First-principles data

Within DFT-PBEsol, Fe1 Hf3 Sc2 (P6<sub>3</sub>/mmc) is found to have a density of 9.352 g/cm³, a mean distance to the nearest neighbour of 2.663 Å, a lattice constant a of 6.001 Å, a lattice constant c of 7.757 Å and a mean distance from the Hf site to its 6 nearest neighbours of 2.849 Å.